Simulation summary

When ScPb2TaO6 in I4/m, No. 87 is calculated with RPA@r2SCAN, the formation energy from the elements is -2.59 eV/atom. When Co2RuNiCu3 in Fmm2, No. 42 (I4mm-type order, 40% pairs of dissimilar atoms) is calculated with vdW-DF2, the N(E) within ~0.4 eV of E_F is 0.969 states/eV per atom, the spin polarization near the Fermi level is -27.03 % and the largest single-site spin moment (m_max) is 1.495 Bohr magnetons. We ran EAM (force field) on CoAl5 in P4/mmm, No. 123 and found that its softest optical mode frequency at q = 0 (negative if unstable) is 85.65 cm^-1. We ran MACE-MPA-0 (machine-learned potential) on TiNbSi4 in F222, No. 22 ([010] axis strained uniaxially by -3.6%) and found that its E_strained − E_unstrained is 18.01 meV/atom and its uniaxial stress (tension positive) is -11.20 GPa. When MgZn3Se4 in P-43m is calculated with DFT (LDA), the directional harmonic mean hole mass ⟨1/m_h*⟩⁻¹ is 0.273 mₑ, the shear modulus (VRH average) is 23.60 GPa, the E_Hill is 62.83 GPa, the stiffness matrix element C11 is 82.19 GPa and the stiffness matrix element C12 is 51.82 GPa. We ran PET-MAD-S 1.6 (machine-learned potential) on LuCuHgAs2 in P3m1, No. 156 and found that its compression modulus is 66 GPa. When Rb2TlBr3 in Immm, No. 71 is calculated with RS-DDH, the calculated band gap is 5.63 eV. When Li2PdBr6 in R-3, No. 148 is calculated with LDA (VWN), the calculated band gap is 0.94 eV.